| crystal | case | method | remark | lower-bound estimate of the decadic logarithm of the uptake-rate ratio of oxidised TiN to HfO<sub>2</sub> at 250 °C | lower-bound estimate of the decadic logarithm of the uptake-rate ratio of oxidised TiN to HfO<sub>2</sub> at 400 °C | lower-bound estimate of the decadic logarithm of the uptake-rate ratio of oxidised TiN to HfO<sub>2</sub> at 550 °C | upper bound on log10(r<sub>ox</sub>-TiN/r_HfO<sub>2</sub>) at 250 °C | upper bound on log10(r<sub>ox</sub>-TiN/r_HfO<sub>2</sub>) at 400 °C | upper bound on log10(r<sub>ox</sub>-TiN/r_HfO<sub>2</sub>) at 550 °C |
|---|---|---|---|---|---|---|---|---|---|
| TiN(111) with a full O layer on the sites of the next N layer and one third of the O terminated by H, versus amorphous HfO<sub>2</sub> (6.7 OH/nm²) | initial uptake of MoO2Cl2 after the inhibitor butylphosphonic acid (100 Pa; a layer with a one-molecule gap in each cell wherever it stays), partial pressure of the precursor: 10 Pa | transition-state theory on r2SCAN+rVV10 (no better than guessing on published processes) | this method missed its lab check on sticking probabilities; first steps on ideal surfaces, not a film's selectivity; one patch of a glass that a learned potential made; the limits are for a further step that takes 1 s or no time; this approach missed its lab check on selectivity; uptake on HfO2 is rough; uptake on oxidised TiN is rough | -1.5 | -2.0 | -1.8 | 2.8 | 3.3 | 3.5 |